Calculated properties

In on Nb's site in amorphous NbN, mean over sites; PBEsol on r2SCAN geometries (remark: not checked against measurements; a learned potential made the glass; some hops end in hardly any well; sites were chosen for an easy hop of the host's atom); energy barrier for hopping into an adjacent Nb vacancy: 0.51 eV